- aqueous [Mo(C4H3O6)(OH)(H2O)2], octahedral, triplet, ligand bound by 1 alcohol O and 2 carboxyl O, protonated at alcohol O; ligand, in any protonation state: L-tartrate: B3LYP-D4/C-PCM with 12 explicit outer waters mean bond length from Mo to the ligand's alcohol O 1.925 Å, mean bond length from Mo to the ligand's carboxyl O 2.137 Å, mean bond length from Mo to hydroxide 1.903 Å, mean bond length from Mo to water 2.095 Å, number of hydrogen bonds donated to the outer waters 5, number of hydrogen bonds accepted from the outer waters 4